Calculated properties

La₂Te (I4/mmm) | r²SCAN+rVV10 | ε1 at 633 nm: -6.5 | ε″(633 nm): 12
La₄NiIn₁₂ (Im3̄m) | r2SCAN | ε1 at 633 nm: -14 | ε″(633 nm): 26